Simulation summary

r2SCAN on HSE06 geometries predicts that O_i in bixbyite In2O3 (Ia-3, #206) (charge +1, spin 1/2, about C1 symmetry, nucleus: In with 6 O at 2.16 to 2.23 Å, 4.69 Å from the atom with the most spin) has a NQCC of ¹¹⁵In of 140 MHz and a Voronoi atomic spin population ρ of 0.000 electrons.
r2SCAN on HSE06 geometries predicts that F on O's site next to N on O's site in InGaZnO4 (P2/m) (Ga and Zn ordered in rows, charge +1, spin 1/2, on the O site with 2 Ga and 2 Zn at a mean 2.03 Å and the O site with 3 In and 1 Zn at a mean 2.12 Å, about Cs symmetry, nucleus: In with 5 O at 2.10 to 2.20 Å and 1 F at 2.30 Å, 3.3 Å from the atom with the most spin) has a NQCC of ¹¹⁵In of 175 MHz and a Voronoi atomic spin population ρ of -0.002 electrons.